DFT results

[PBE] GeSi5C5Sn (P3m1), Al_Si (site 1 of 5), 1 in every 20 substituted: substitution energy = -0.53 eV
[PET-OMAD-S (machine-learned potential)] Cd4Zn2S3Se3 (P3m1), I_S (site 2 of 3), 1 in every 9 substituted: substitution energy = 0.83 eV
[PBEsol] InBi, film with its surfaces parallel to the (100) planes, thickness: approx. 12 Å: work function = 4.14 eV
[SevenNet-l3i5 (machine-learned potential)] B2NP (R3m), (11-20) surface, 7.2 Å film: specific surface energy = 0.12 J m⁻²